According to r2SCAN on HSE06 geometries, Se on Si's site next to Te on Si's site in diamond cubic Si in Fd-3m (charge +1, spin 1/2, about C3v symmetry, nucleus: Si with 4 Si at 2.36 Å, 5.81 Å from the atom with the most spin, mean of 6 alike) (remark: probably depends on the cell's size; sensitive to the k-mesh; the isotropic part lacks core polarization) has a Si-29 contact hyperfine constant of -16.1 MHz and an A_dip(²⁹Si) (A∥ = A_iso + 2A_dip) of -0.47 MHz. According to PBEsol on HSE06 geometries, interstitial Si in 3C-SiC in F-43m (3C polytype, charge +3, spin 1/2, about C3v symmetry, nucleus: Si with 4 C at 1.81 to 2.01 Å and 1 Si at 2.40 Å, 2.4 Å from the atom with the most spin, mean of 3 alike) (remark: the cell is far too small for this state; the isotropic part lacks core polarization) has a Si-29 contact hyperfine constant of -4.81 MHz and an A_dip(²⁹Si) (A∥ = A_iso + 2A_dip) of -2.42 MHz. At the r2SCAN on HSE06 geometries level, a vanadium dopant on a silicon site in beta-trisilicon tetranitride in P6_3/m (charge 0, spin 1/2, about Cs symmetry, nucleus: Si with 4 N at 1.71 to 1.74 Å, 2.96 Å from the atom with the most spin, mean of 2 alike) (remark: the isotropic part lacks core polarization) shows a Si-29 contact hyperfine constant of -27.2 MHz and an A_dip(²⁹Si) (A∥ = A_iso + 2A_dip) of -1.84 MHz.